According to PBEsol ΔSCF on r²SCAN+rVV10 geometries, a surface Ni atom (bonded to 4 Si, and to Cl of the adsorbate; 0.2 Å above the adsorbate-free surface's top heavy atom; one of 2 alike) beside intact adsorbed SiH2Cl2 on bare (010) surface of NiSi (space group Pnma, b < a and b < c) (adsorbed at an areal density of 0.89/nm²) (remark: its lab check passed, but had no case like this; the thin slab distorts; the surface is metastable, as it has a lower form; at best metastable, as a reacted form is lower) has a core-level Ni 2p3/2 binding-energy shift (relative to the substrate's own line) of -0.83 eV.